Task: estimate the DFT-r2SCAN result for interstitial Ag at the Te core of the Frank partial of interstitial type in cubic CdTe (No. 216) (Burgers vector 1/3⟨111⟩, line along ⟨110⟩, fault plane (111), lowest core structure found, one defect per 18.5 Å of line) (remark: this method missed its lab check in Si; the clean core has a lower form, which was corrected for; includes the potential of a charged line, which depends on the cell).
Answer: segregation energy to the dislocation with E$_{F}$ at VBM + 0.27 eV, sign chosen so that positive means attraction 0.69 eV and segregation energy to the dislocation with E$_{F}$ at VBM + 1.13 eV, sign chosen so that positive means attraction 1.51 eV

Q: What does DFT-r2SCAN give for Mg on Si's site at the C core of the Lomer edge dislocation in cubic SiC (No. 216) (Burgers vector 1/2⟨110⟩, line along ⟨110⟩, glide plane (001), core structure: 5/7 ring, one defect per 12.3 Å of line) (remark: this method missed its lab check in Si; the crystal between the cell's cores is strongly sheared)?
A: The defect–dislocation binding energy for q = -1, positive for attraction is 2.44 eV and the defect–dislocation binding energy for q = -2, positive for attraction is 2.58 eV.